First-principles data

| Crystal | System | Theory | Remark | Result |
|---|---|---|---|---|
| freestanding ZrO<sub>2</sub> membrane with (010) faces and 6 cation layers, derived from the polar oIII polymorph (Pca2_1) | polar c axis, 2 NH substituting for O per face in a 27 Å² surface cell | r2SCAN on r2SCAN+rVV10 geometries | not checked against measurements; the bare film is only metastable | energy change from the bare film (per O replaced by NH, taking up NH3 and giving off H2O, negative if favorable) 0.950 eV |
| freestanding HfO<sub>2</sub> membrane with (101) faces and 8 cation layers, derived from the polar oIII polymorph (Pca2_1) | polar axis [001], coverage of 3 H<sub>2</sub>O per 36 Å² on each face, with 1 H⁺ per 36 Å² shifted from the positive face to the negative face | PBEsol on r2SCAN+rVV10 geometries | not checked against measurements; the bare film is only metastable | energy change from the bare film (per cell, taking up H2O, negative if favorable) -9.822 eV |
| freestanding Hf<sub>0.5</sub>Zr<sub>0.5</sub>O<sub>2</sub> membrane with (001) faces and 6 cation layers, derived from the tetragonal P42/nmc polymorph | indices based on a 3.6 × 3.6 × 5.2 Å unit cell, alternating Hf/Zr layers, 2 NH substituted for O per 26 Å² on each side | one-shot HSE06 on r2SCAN+rVV10 orbitals and geometries | not checked against measurements; the bare film is only metastable; it may have no barrier to the lower form; only metastable | energy change from the bare film (per O replaced by NH, taking up NH3 and giving off H2O, negative if favorable) 1.104 eV |